Crystal & Symmetry & System & Functional & Remark & Result \\
\hline
BN & - & PKA on the B sublattice, hexagonal BN structure, bonded to 3 N, 192-atom cell at 0 K, at r2SCAN+rVV10's lattice, kicked about 3° off [10-10], 59° from pointing at a bonded neighbour, on a line that passes 0.1 Å from the N atom 2.9 Å ahead & r²SCAN molecular dynamics & not checked against measurements & threshold displacement energy for any permanent damage 64.5 eV; displacement threshold T_d for generating any Frenkel pair 64.5 eV \\
AlN & P63mc, No. 186 & PKA on the Al sublattice, WZ, PKA coordinated by 4 N, 192 atoms, 0 K, [-0.73 1 -0.27 -0.28] recoil, 43° to a PKA→bonded neighbor vector, impact parameter b = 1.0 Å for N 3.5 Å downrange & r²SCAN molecular dynamics & not checked against measurements & threshold displacement energy for any permanent damage 84.8 eV; displacement threshold T_d for generating any Frenkel pair 84.8 eV \\
Sb2Te3 & - & PKA on the Te sublattice, tetradymite structure, recoil atom with 6 Sb bonds, 140-atom supercell at 0 K, r2SCAN+rVV10 equilibrium lattice, kicked along [0.61 -1 0.39 -0.08], 37° off the nearest bond, line of flight 1.6 Å from the Te atom 4.0 Å ahead & r²SCAN molecular dynamics & not checked against measurements & threshold displacement energy for any permanent damage 19.7 eV \\
AlSb & F-43m & recoiling Al atom, bonded to 4 Sb, 144-atom cell at 0 K, kicked about 3° off [111], 3° from pointing at a bonded neighbour, on a line that passes 0.1 Å from the Sb atom 2.7 Å ahead & r²SCAN molecular dynamics & not checked against measurements & threshold displacement energy for any permanent damage 12.5 eV; displacement threshold T_d for generating any Frenkel pair 12.5 eV \\
ordered In0.5Ga0.5As & - & PKA on the As sublattice, zinc blende, CuAu-type order, NN shell 2 Ga + 2 In, N = 144 atoms, 0 K, recoil direction d = [1, -0.47, -0.69] at 56° to the nearest bond, impact parameter 1.2 Å w.r.t. the In atom 4.8 Å ahead & r²SCAN molecular dynamics & not checked against measurements & threshold displacement energy for any permanent damage 12.5 eV; displacement threshold T_d for generating any Frenkel pair 12.5 eV \\
Al2O3 & - & PKA on the Al sublattice, corundum, CN = 6 (O), 190 atoms, 0 K, PKA direction [1 -0.81 -0.19 -0.49], 39° off a PKA-to-ligand vector, impact parameter b = 0.7 Å to Al 3.1 Å ahead & r²SCAN molecular dynamics & this method missed its lab check in oxides; there may be one vacancy fewer & displacement threshold T_d for generating any Frenkel pair 53.8 eV \\